r²SCAN gives β-gallia a bulk modulus of 182 GPa. Experiment gives it a bulk modulus of 202 GPa (β). B3LYP predicts that NbRh3 [Pm-3m] has a bulk modulus of 253 GPa. vdW-DF-cx predicts that half-Heusler ErPdBi has a bulk modulus of 92 GPa. GGA-PBEsol gives helvite (Be3Mn4Si3O12S) a bulk modulus of 118 GPa. Experiment gives it a bulk modulus of 111 GPa (helvite, single crystal, single-crystal compression).